First-principles data

B4C2Sn (space group R3m, #160)
functional: vdW-DF-cx
formation energy: 0.7 eV per atom

HfZrTi2Si4 (space group Pm)
functional: PBEsol
formation energy: -0.9 eV per atom

PtWSe2Te2 (space group P2/m, #10)
functional: rev-vdW-DF2
formation energy: -0.1 eV per atom

sodium lithium tantalum oxide NaLiTa2O6 (space group R3, #146)
functional: r2SCAN
remark: doubtful: it includes the strain energy of another functional's geometry
formation energy: -2.9 eV per atom

niobium rhodium germanide NbRh6Ge6 (space group P6/mmm, #191)
functional: LDA
remark: doubtful: it includes the strain energy of another functional's geometry
formation energy: -0.4 eV per atom

zirconium molybdenum telluride ZrMoTe8 (space group P422, #89)
functional: PBE
formation energy: -0.3 eV per atom

AlIn2AsSb2 (space group I-4m2, #119)
functional: PBEsol
formation energy: -0.1 eV per atom

Zr2CN (space group P4mm)
functional: PET-OMAD-S (machine-learned potential)
formation energy: -1.5 eV per atom

hafnium zirconium titanium nitride HfZr2TiN4 (space group P4mm, #99)
functional: MACE-MPA-0 (machine-learned potential)
formation energy: -1.7 eV per atom

Al3Ga2BN6 (space group Cm, #8)
functional: PET-MAD-S 1.6 (machine-learned potential)
formation energy: -1.1 eV per atom

niobium tantalum nitride Nb2TaN3 (space group C2/m, #12)
functional: PET-MAD-S 1.6 (machine-learned potential)
formation energy: -1.1 eV per atom

intermetallic InCu2 (space group P-3m1, #164)
functional: vdW-DF-cx
formation energy: 0.3 eV per atom
experiment: InCu2 (η, P63/mmc): formation enthalpy -24 kJ/mol

niobium tin sulfide Nb3SnS8 (space group P-4m2, #115)
functional: rev-vdW-DF2
formation energy: -0.7 eV per atom

lithium bismuth niobium oxide Li2BiNbO6 (space group R3, #146)
functional: PBE
remark: doubtful: it includes the strain energy of another functional's geometry
formation energy: -1.9 eV per atom

SnGeTe2 (space group P4/mmm, #123)
functional: rSCAN
formation energy: -0.1 eV per atom

zinc-blende HfC (space group F-43m)
functional: MACE-MPA-0 (machine-learned potential)
formation energy: -0.4 eV per atom
experiment: HfC (Fm-3m): formation enthalpy -1.17 eV/atom (298 K)

Mg2GaIn3O8 (space group R-3m)
functional: rSCAN
remark: doubtful: it includes the strain energy of another functional's geometry
formation energy: -2.2 eV per atom

Ga8Te3Se3S2 (space group Cm)
functional: PBE+D3(BJ)
formation energy: -0.5 eV per atom

LaBaLiTeO6 (space group F-43m, #216)
functional: PBE
formation energy: -2.2 eV per atom

platinum nickel silicide Pt3Ni3Si2 (space group Pmmm, #47)
functional: LDA
remark: doubtful: it includes the strain energy of another functional's geometry
formation energy: -0.4 eV per atom

DyY (space group R-3m)
functional: LDA
formation energy: 0.0 eV per atom

intermetallic TaNb2MoCo8 (space group P-4m2, #115)
functional: rev-vdW-DF2
remark: doubtful: it includes the strain energy of another functional's geometry
formation energy: -0.2 eV per atom

hafnium tin oxide HfSnO4 (space group P21/m, #11), ordered, space group P21/m, 40% unlike pairs
functional: PBE
remark: doubtful: it includes the strain energy of another functional's geometry
formation energy: -2.4 eV per atom

strontium calcium zirconium oxide SrCaZr2O6 (space group Cmmm, #65)
functional: SevenNet-0+D3(BJ) (machine-learned potential)
formation energy: -3.3 eV per atom